{"compound": "HfMn3Co8Si4", "space_group": "Pm-3m", "system": "(110) surface", "method": "DFT (r2SCAN)", "surface energy per unit area [J/m2]": 2.27}
{"compound": "Rb2K2ZrPo4", "space_group": "Pnma", "method": "DFT (r2SCAN)", "E_f [eV/atom]": -1.04}